Simulation summary

[PET-OMat-S (machine-learned potential)] RuCoNiGe6 (Imm2): volume = 16 Å³ per atom
[PBEsol] MnZnTe2 (P-6m2): net magnetic moment = 1.2 μB per atom
[GW (G0W0 from PBE)] RbSr2AsBr2 (P-6m2): calculated band gap = 1.2 eV
[PBE] Zr2PbSiO8 (I-4) (remark: doubtful): hole mass (harmonic mean over directions) = 2.764 m_e